DFT (LDA) run on PbGa2O4 in Cc, monoclinic, +1.5% (001) biaxial strain, out-of-plane dimension fixed (remark: doubtful) finished: hole mass (harmonic mean over directions) = 2.385 m_e
optB88-vdW run on In4GaYN6 in Cm (remark: doubtful) finished: hole mass (harmonic mean over directions) = 1.867 m_e
DFT-PBEsol run on ZrSiC2 in P3m1, trigonal finished: hole mass (harmonic mean over directions) = 0.478 m_e
DFT-PBE run on Na4TeO5 in P-1, -1.2% biaxial strain in the (100) plane (remark: doubtful) finished: hole mass (harmonic mean over directions) = 7.369 m_e
WC run on Li2HCl in P4/mbm finished: hole mass (harmonic mean over directions) = 0.712 m_e
DFT-PBE run on YScAl2N4 in P2/m, monoclinic finished: hole mass (harmonic mean over directions) = 0.468 m_e
DFT-r2SCAN run on Sc5In2N7 in R-3m, rhombohedral, ε_biax = +2.25% in the (0001) plane finished: hole mass (harmonic mean over directions) = 0.587 m_e
DFT-PBEsol run on SnSi4C5 in P3m1, trigonal finished: hole mass (harmonic mean over directions) = 0.600 m_e, shear modulus (Hill average) = 152.2 GPa, Young's modulus (Hill average) = 363.3 GPa, elastic constant C11 = 422.2 GPa, elastic constant C12 = 99.27 GPa
DFT-PBE run on Hf3S4Se2, sheet, +1.5% biaxial strain in its plane finished: hole mass (harmonic mean over directions) = 0.230 m_e, energy relative to the unstrained cell = 4.017 meV/atom, mean in-plane stress, positive in tension = 1.285 N/m
DFT (LDA) run on cesium strontium bromide in Pnma, orthorhombic finished: hole mass (harmonic mean over directions) = 1.047 m_e
DFT-r2SCAN run on potassium lutetium sulfide in R-3m, rhombohedral, P = 1 GPa finished: hole mass (harmonic mean over directions) = 0.523 m_e
GLLB-SC run on hafnium zirconate in I4_1/a, tetragonal, [001] axis strained uniaxially by +1.5% (remark: doubtful) finished: hole mass (harmonic mean over directions) = 1.594 m_e
optB88-vdW run on β-Si3N4 in P63/m, at 3 GPa finished: hole mass (harmonic mean over directions) = 1.014 m_e
DFT-r2SCAN run on Ga5P3As2 in Imm2, orthorhombic finished: hole mass (harmonic mean over directions) = 0.195 m_e
DFT-r2SCAN run on BiSb3Se3Te3, 2D slab finished: hole mass (harmonic mean over directions) = 0.503 m_e
DFT (LDA) run on GeSiN2O in Cm, -1% biaxial strain in the (001) plane (remark: doubtful) finished: hole mass (harmonic mean over directions) = 3.066 m_e
DFT-PBEsol run on TaNbSb2O10 in Pm, monoclinic finished: hole mass (harmonic mean over directions) = 2.386 m_e
DFT-PBEsol run on WMoO6 in P2_1, monoclinic, [010] axis strained uniaxially by -0.75% (remark: doubtful) finished: hole mass (harmonic mean over directions) = 1.663 m_e
GLLB-SC run on BCT-zinc monoxide finished: hole mass (harmonic mean over directions) = 0.520 m_e; vs experiment: ZnO (P63mc): hole mass = 0.59 m_e (overall value)
PBE+D3(BJ) run on Mo2Se3Te in P-3m1, trigonal finished: hole mass (harmonic mean over directions) = 1.009 m_e, shear modulus (Hill average) = 40.42 GPa, Young's modulus (Hill average) = 97.03 GPa, energy relative to the P3m1 order with 6% unlike pairs = 1.619 meV/atom, Poisson's ratio (Hill average) = 0.200
optB88-vdW run on W3MoS8 in Imm2, orthorhombic, [100] axis strained uniaxially by -2% finished: hole mass (harmonic mean over directions) = 0.746 m_e, energy relative to the unstrained cell = 5.385 meV/atom, uniaxial stress, positive in tension = -4.815 GPa
r2SCAN+rVV10 run on ScB2N3 in Fmm2 finished: hole mass (harmonic mean over directions) = 1.149 m_e
DFT-r2SCAN run on lead monoselenide, 2D slab, biaxial strain ε_∥ = -1.2% finished: hole mass (harmonic mean over directions) = 0.137 m_e, energy relative to the unstrained cell = 3.686 meV/atom, mean in-plane stress, positive in tension = -1.021 N/m
DFT (LDA) run on LuGa2AlO6 in R3 finished: hole mass (harmonic mean over directions) = 1.992 m_e
DFT-PBEsol run on ZrP2S6 in Fdd2, orthorhombic, ε_biax = -1.2% in the (100) plane finished: hole mass (harmonic mean over directions) = 1.501 m_e, energy relative to the unstrained cell = 0.964 meV/atom, mean in-plane stress, positive in tension = -0.435 GPa
DFT (LDA) run on GaAl5P6 in Cm, monoclinic, ε_biax = +3% in the (100) plane finished: hole mass (harmonic mean over directions) = 0.297 m_e
DFT-PBE run on ScCu2AlO4 in P-3m1, trigonal (remark: doubtful) finished: hole mass (harmonic mean over directions) = 1.535 m_e
SCAN run on HfZrSi2O8 in Pm, monoclinic (remark: doubtful) finished: hole mass (harmonic mean over directions) = 3.172 m_e
DFT-PBEsol run on AgLi3H8N4 in I-4, tetragonal, +3% (001) biaxial strain, out-of-plane dimension fixed finished: hole mass (harmonic mean over directions) = 2.646 m_e, energy relative to the unstrained cell = 1.884 meV/atom, mean in-plane stress, positive in tension = 1.610 GPa
DFT-PBE run on CuPt-ordered Ga2PAs in R3m finished: hole mass (harmonic mean over directions) = 0.117 m_e
DFT (LDA) run on Pb2SSe in C2/m, monoclinic (remark: doubtful: the gap is so narrow that the bands may be inverted) finished: hole mass (harmonic mean over directions) = 0.109 m_e
DFT-PBEsol run on natisite-type lithium titanosilicate, ε_biax = +1.5% in the (001) plane finished: hole mass (harmonic mean over directions) = 1.468 m_e, energy relative to the unstrained cell = 2.682 meV/atom, mean in-plane stress, positive in tension = 2.913 GPa